Calculations on hexagonal IrZrY in P-62m, no. 189 with DFT-r2SCAN yield a number of 4d electrons per yttrium atom in filled states of 2.0, an occupied Y 4d band centre relative to EF of -2.14 eV, a number of 4d electrons per zirconium atom in filled states of 3.1, an occupied Zr 4d band centre relative to EF of -2.13 eV, a number of 5d electrons per iridium atom in filled states of 8.0 and an occupied Ir 5d band centre relative to EF of -2.91 eV.
Calculations on Sc3Zr3FeSb2 in P-62m with DFT-r2SCAN yield a number of 5s electrons per antimony atom in filled states of 1.5, an occupied Sb 5s band centre relative to EF of -9.98 eV, a number of 5p electrons per antimony atom in filled states of 3.9 and an occupied Sb 5p band centre relative to EF of -3.25 eV.
Calculations on Hf2ZnSi in P21/m with DFT-r2SCAN yield a number of 5d electrons per hafnium atom in filled states of 3.3, an occupied Hf 5d band centre relative to EF of -1.94 eV, a number of 3d electrons per zinc atom in filled states of 9.9, an occupied Zn 3d band centre relative to EF of -7.50 eV, a number of 3p electrons per silicon atom in filled states of 3.3 and an occupied Si 3p band centre relative to EF of -3.19 eV.
Calculations on AuPCl4 in P21/c with r2SCAN+rVV10 yield a number of 5d electrons per gold atom in filled states of 9.5, a normalized first moment of the occupied Au 5d projected density of states about the VBM of -3.50 eV, a number of 3p electrons per phosphorus atom in filled states of 2.5, a number of 3p electrons per chlorine atom in filled states of 5.3 and a normalized first moment of the occupied Cl 3p projected density of states about the VBM of -3.77 eV.
With DFT-r2SCAN, we obtain for orthorhombic Sn₃Ta₁₂Sb in Pmmm, no. 47 a number of 5s electrons per antimony atom in filled states of 1.4, an occupied Sb 5s band centre relative to EF of -10.95 eV, a number of 5p electrons per antimony atom in filled states of 3.4 and an occupied Sb 5p band centre relative to EF of -4.57 eV.
Calculations on C17H17N3O4 in P1 with r2SCAN+rVV10 yield a number of 2p electrons per carbon atom in filled states of 2.7, a normalized first moment of the occupied C 2p projected density of states about the VBM of -5.01 eV, a number of 1s electrons per hydrogen atom in filled states of 0.6, a normalized first moment of the occupied H 1s projected density of states about the VBM of -6.28 eV, a number of 2p electrons per oxygen atom in filled states of 4.6 and a normalized first moment of the occupied O 2p projected density of states about the VBM of -3.73 eV.
With r2SCAN+rVV10, we obtain for C14H13BN6ORuS in P-1 a number of 4d electrons per ruthenium atom in filled states of 6.9, a normalized first moment of the occupied Ru 4d projected density of states about the VBM of -2.43 eV, a number of 2p electrons per boron atom in filled states of 1.8, a normalized first moment of the occupied B 2p projected density of states about the VBM of -5.88 eV, a number of 2p electrons per carbon atom in filled states of 2.8 and a normalized first moment of the occupied C 2p projected density of states about the VBM of -5.38 eV.
With DFT-r2SCAN, we obtain for monoclinic IrZrSr₂O₆ in P2₁/c, no. 14 a number of 4d electrons per zirconium atom in filled states of 1.9, an occupied Zr 4d band centre relative to EF of -4.82 eV, a number of 5d electrons per iridium atom in filled states of 6.7, an occupied Ir 5d band centre relative to EF of -3.68 eV, a number of 2p electrons per oxygen atom in filled states of 5.1 and an occupied O 2p band centre relative to EF of -4.08 eV.
With DFT-r2SCAN, we obtain for tetragonal Ni₄LaSi₄ in I4/m, no. 87 a number of 5d electrons per lanthanum atom in filled states of 2.2, an occupied La 5d band centre relative to EF of -2.82 eV, a number of 4f electrons per lanthanum atom in filled states of 0.2, an occupied La 4f band centre relative to EF of -2.51 eV, a number of 3d electrons per nickel atom in filled states of 8.9 and an occupied Ni 3d band centre relative to EF of -2.77 eV.
Calculations on monoclinic NpLiKTe₃ in P2₁/m, no. 11 with r2SCAN+rVV10 yield a number of 3p electrons per potassium atom in filled states of 6.0, a normalized first moment of the occupied K 3p projected density of states about the VBM of -13.48 eV, a number of 6d electrons per neptunium atom in filled states of 2.4, a number of 5f electrons per neptunium atom in filled states of 4.0, a normalized first moment of the occupied Np 5f projected density of states about the VBM of -0.83 eV and a number of 5s electrons per tellurium atom in filled states of 1.7.
With DFT-r2SCAN, we obtain for SrHfN2 in P4/nmm a number of 5d electrons per hafnium atom in filled states of 2.2, a normalized first moment of the occupied Hf 5d projected density of states about the VBM of -2.88 eV, a number of 2p electrons per nitrogen atom in filled states of 4.4 and a normalized first moment of the occupied N 2p projected density of states about the VBM of -1.91 eV.
With r2SCAN+U, we obtain for orthorhombic PbNiSe₂O₆ in Cmc2₁, no. 36 a number of 6s electrons per lead atom in filled states of 1.9, a normalized first moment of the occupied Pb 6s projected density of states about the VBM of -5.44 eV, a number of 6p electrons per lead atom in filled states of 0.9, a normalized first moment of the occupied Pb 6p projected density of states about the VBM of -3.07 eV, a number of 3d electrons per nickel atom in filled states of 8.2 and a normalized first moment of the occupied Ni 3d projected density of states about the VBM of -2.47 eV.
With DFT-r2SCAN, we obtain for tetragonal Ga₂AgLa₅ in I4/mcm, no. 140 a number of 4s electrons per gallium atom in filled states of 1.1, an occupied Ga 4s band centre relative to EF of -5.98 eV, a number of 4p electrons per gallium atom in filled states of 2.1 and an occupied Ga 4p band centre relative to EF of -1.46 eV.
Calculations on NiAs-type manganese selenide in P6₃/mmc, no. 194 with DFT-r2SCAN yield a number of 3d electrons per manganese atom in filled states of 5.4, a normalized first moment of the occupied Mn 3d projected density of states about the VBM of -3.21 eV, a number of 4p electrons per selenium atom in filled states of 5.0 and a normalized first moment of the occupied Se 4p projected density of states about the VBM of -3.42 eV.
Calculations on tetragonal CuKC₂ in P4₂/mmc, no. 131 with DFT-r2SCAN yield a number of 3p electrons per potassium atom in filled states of 6.0, a normalized first moment of the occupied K 3p projected density of states about the VBM of -13.19 eV, a number of 3d electrons per copper atom in filled states of 9.6, a normalized first moment of the occupied Cu 3d projected density of states about the VBM of -1.26 eV, a number of 2p electrons per carbon atom in filled states of 3.3 and a normalized first moment of the occupied C 2p projected density of states about the VBM of -2.85 eV.
Calculations on monoclinic Pt₄La₂Ge₃P in Pm, no. 6 with DFT-r2SCAN yield a number of 4s electrons per germanium atom in filled states of 1.4, an occupied Ge 4s band centre relative to EF of -9.10 eV, a number of 4p electrons per germanium atom in filled states of 2.7, an occupied Ge 4p band centre relative to EF of -3.78 eV, a number of 3p electrons per phosphorus atom in filled states of 3.6 and an occupied P 3p band centre relative to EF of -4.78 eV.
Calculations on tetragonal FeTa₄Ge in P4/mcc, no. 124 with DFT-r2SCAN yield a number of 4p electrons per germanium atom in filled states of 3.0 and an occupied Ge 4p band centre relative to EF of -4.28 eV.
Calculations on orthorhombic Au₅MgBa₁₂ in Immm, no. 71 with DFT-r2SCAN yield a number of 5p electrons per barium atom in filled states of 6.0, an occupied Ba 5p band centre relative to EF of -14.51 eV, a number of 5d electrons per gold atom in filled states of 9.8 and an occupied Au 5d band centre relative to EF of -4.58 eV.
Calculations on orthorhombic AlInBa₃Si₂ in Imm2, no. 44 with DFT-r2SCAN yield a number of 3p electrons per aluminum atom in filled states of 2.5, an occupied Al 3p band centre relative to EF of -2.58 eV, a number of 3p electrons per silicon atom in filled states of 3.7 and an occupied Si 3p band centre relative to EF of -1.73 eV.
Calculations on monoclinic Gd₅O₁₀Te₂Br₃ in C2/m, no. 12 with DFT-r2SCAN yield a number of 5d electrons per gadolinium atom in filled states of 1.2, a normalized first moment of the occupied Gd 5d projected density of states about the VBM of -2.34 eV, a number of 4f electrons per gadolinium atom in filled states of 7.1, a normalized first moment of the occupied Gd 4f projected density of states about the VBM of -2.46 eV, a number of 5s electrons per tellurium atom in filled states of 1.3 and a normalized first moment of the occupied Te 5s projected density of states about the VBM of -8.25 eV.
Calculations on Mg5In4Bi in P4/mmm with DFT-r2SCAN yield a number of 6p electrons per bismuth atom in filled states of 4.1 and an occupied Bi 6p band centre relative to EF of -3.09 eV.
Calculations on monoclinic C₁₄H₁₈BrNOS in P2₁, no. 4 with r2SCAN+rVV10 yield a number of 2p electrons per nitrogen atom in filled states of 3.7, a normalized first moment of the occupied N 2p projected density of states about the VBM of -5.31 eV, a number of 3p electrons per sulfur atom in filled states of 4.0, a normalized first moment of the occupied S 3p projected density of states about the VBM of -2.17 eV, a number of 4p electrons per bromine atom in filled states of 5.0 and a normalized first moment of the occupied Br 4p projected density of states about the VBM of -2.19 eV.
Calculations on orthorhombic In₄RuLa in Pmma, no. 51 with DFT-r2SCAN yield a number of 5d electrons per lanthanum atom in filled states of 2.1, an occupied La 5d band centre relative to EF of -2.09 eV, a number of 4f electrons per lanthanum atom in filled states of 0.2, an occupied La 4f band centre relative to EF of -1.07 eV, a number of 4d electrons per ruthenium atom in filled states of 7.5 and an occupied Ru 4d band centre relative to EF of -1.77 eV.
With r2SCAN+rVV10, we obtain for cubic Na₃AsSe₃ in P2₁3, no. 198 a number of 4s electrons per arsenic atom in filled states of 1.8, a normalized first moment of the occupied As 4s projected density of states about the VBM of -10.20 eV, a number of 4p electrons per arsenic atom in filled states of 2.9, a number of 4p electrons per selenium atom in filled states of 4.9 and a normalized first moment of the occupied Se 4p projected density of states about the VBM of -1.51 eV.
With DFT-r2SCAN, we obtain for Zr3GeP in Cmcm a number of 4d electrons per zirconium atom in filled states of 3.1, an occupied Zr 4d band centre relative to EF of -2.10 eV, a number of 4s electrons per germanium atom in filled states of 1.4, an occupied Ge 4s band centre relative to EF of -8.75 eV, a number of 4p electrons per germanium atom in filled states of 3.1 and an occupied Ge 4p band centre relative to EF of -2.56 eV.
Calculations on orthorhombic Ca₅GeSb₂ in Pnma, no. 62 with r2SCAN+rVV10 yield a number of 5p electrons per antimony atom in filled states of 4.9 and a normalized first moment of the occupied Sb 5p projected density of states about the VBM of -1.73 eV.
Calculations on Rb2NaFeOF5 in I4mm with r2SCAN+U yield a number of 4p electrons per rubidium atom in filled states of 6.0, a normalized first moment of the occupied Rb 4p projected density of states about the VBM of -7.64 eV, a number of 3d electrons per iron atom in filled states of 5.6, a normalized first moment of the occupied Fe 3d projected density of states about the VBM of -4.62 eV, a number of 2p electrons per oxygen atom in filled states of 4.8 and a normalized first moment of the occupied O 2p projected density of states about the VBM of -1.08 eV.
With DFT-r2SCAN, we obtain for Sr2Pd3As5 in Ibam a number of 4d electrons per palladium atom in filled states of 9.3, an occupied Pd 4d band centre relative to EF of -3.45 eV, a number of 4s electrons per arsenic atom in filled states of 1.7, an occupied As 4s band centre relative to EF of -11.15 eV, a number of 4p electrons per arsenic atom in filled states of 3.7 and an occupied As 4p band centre relative to EF of -3.67 eV.
Calculations on tetragonal CuNaK₄O₂Se in P4/mmm, no. 123 with r2SCAN+rVV10 yield a number of 4p electrons per selenium atom in filled states of 5.3 and a normalized first moment of the occupied Se 4p projected density of states about the VBM of -1.33 eV.
With DFT-r2SCAN, we obtain for tetragonal Ga₃InPt₄Ca₂ in P-4m2, no. 115 a number of 5d electrons per platinum atom in filled states of 9.1, an occupied Pt 5d band centre relative to EF of -3.60 eV, a number of 5s electrons per indium atom in filled states of 1.1, an occupied In 5s band centre relative to EF of -6.19 eV, a number of 5p electrons per indium atom in filled states of 2.2 and an occupied In 5p band centre relative to EF of -3.88 eV.
Calculations on monoclinic Ga₃Au₈La₃ in C2/m, no. 12 with DFT-r2SCAN yield a number of 4s electrons per gallium atom in filled states of 1.3, an occupied Ga 4s band centre relative to EF of -6.67 eV, a number of 4p electrons per gallium atom in filled states of 2.4 and an occupied Ga 4p band centre relative to EF of -3.20 eV.
Calculations on tetragonal AuSc₂YC in P4/mmm, no. 123 with DFT-r2SCAN yield a number of 4d electrons per yttrium atom in filled states of 2.1, an occupied Y 4d band centre relative to EF of -2.35 eV, a number of 3d electrons per scandium atom in filled states of 1.7, an occupied Sc 3d band centre relative to EF of -2.02 eV, a number of 5d electrons per gold atom in filled states of 9.6 and an occupied Au 5d band centre relative to EF of -4.59 eV.